Simulation summary

formula, space group, system, theory, remark, average DOS within approximately ±0.2 eV of the Fermi level [states/eV per atom]
D024 HfPd3(0001), -, 16.3 Å thick film, PBE, doubtful, 0.151
α-Bi2Pd, C2/m, -, PBE, doubtful, 0.368